Calculated properties

Compound; Space group; Method; Result
MgRh2Sn2; P4/mbm; DFT (r2SCAN); "CIE 1976 lightness 75; CIELAB a* 0.00; color parameter b* 7; chroma in the CIE L*a*b* colour space 7"
BaCu₂Ga₃; Cmcm, no. 63; DFT (r2SCAN); "Ba 5d partial density of states at the Fermi level per eV per Ba atom 0.32; Cu 3d partial density of states at the Fermi level per eV per Cu atom 0.076; Ga 4s partial density of states at the Fermi level per eV per Ga atom 0.018; Ga 4p partial density of states at the Fermi level per eV per Ga atom 0.23"